First-principles data

Calculations on Ba2SnTiO6 [P4mm] (started as Pm) with HSE06 yield a calculated smallest direct gap of 4.628 eV.
With r²SCAN, we obtain for alpha-WSnO4 (+2.4% biaxial strain in the (010) plane) an energy relative to the unstrained cell of 6.436 meV/atom and a mean in-plane stress, positive in tension of 3.220 GPa.
Calculations on GeSi5 [Pm] (+1.2% shear strain between [010] and [001]) with HSE06@PBE yield a calculated smallest direct gap of 1.182 eV.
With PBE+U, we obtain for Gd3Au3As4 [I-43d] a volume of 22.3 Å³ per atom.
With LDA, we obtain for Ba2ZrTiO6 [P4/mmm] (remark: doubtful) a hole mass (harmonic mean over directions) of 1.200 m_e.
When SnO2 (phase not stated) is measured, the density is 6950 kg/m³ (tetragonal). With r²SCAN, we obtain for SnO2 [P42/nmc] a density of 7.318 g/cm³, a mean distance to the nearest neighbour of 2.019 Å, a lattice constant a of 3.549 Å, a lattice constant c of 5.429 Å and a mean distance from the Sn site to its 4 nearest neighbours of 2.019 Å.
Calculations on Sn3S5Se [P3m1] (+2% uniaxial strain along [11-20], other dimensions held) with PBE0@PBE yield a calculated band gap of 2.09 eV.
With r2SCAN+SOC, we obtain for ordered Ba0.5Ca0.5WO4 [I-4] (at 15 GPa) a volume of 12.9 Å³ per atom.
With rSCAN, we obtain for ordered Ba0.5Sr0.5TiO3 [P4mm] (-1.5% biaxial strain in the (001) plane) an energy relative to the unstrained cell of 5.997 meV/atom and a mean in-plane stress, positive in tension of -4.970 GPa.
Calculations on ZrTa2C3 [P-3m1] (+1.6% uniaxial strain along [0001]) with PET-OMAD-S (machine-learned potential) yield a volume of 11.5 Å³ per atom.
Calculations on DyFeCo4 [P-6m2] (+0.5% biaxial strain in the (0001) plane) with GGA-PBEsol yield a density of states within about 0.2 eV of the Fermi level of 2.081 states/eV per atom, a spin polarisation near the Fermi level of -80.11 %, a largest spin moment on one atom of 4.591 μB, an energy relative to the unstrained cell of 0.615 meV/atom and a mean in-plane stress, positive in tension of 1.185 GPa.
Calculations on K5AgS3 [P-62m] with GGA-PBEsol (remark: doubtful) yield a hole mass (harmonic mean over directions) of 4.115 m_e.